C10H9BrN4OS (space group P-1) by r²SCAN+rVV10 => field gradient Vzz (O) 14.0 ×10²¹ V/m², field gradient's asymmetry (O) 0.49, quadrupole coupling size (O) 8.65 MHz, highest NQR line (O) 2.49 MHz, field gradient Vzz (S) 22.3 ×10²¹ V/m², field gradient's asymmetry (S) 0.34
ZnSiAsP (space group I212121) by r²SCAN => field gradient Vzz (As) -13.7 ×10²¹ V/m², field gradient's asymmetry (As) 0.86, quadrupole coupling size (As) 103 MHz, highest NQR line (As) 57.3 MHz, field gradient Vzz (P) -5.66 ×10²¹ V/m², field gradient's asymmetry (P) 0.81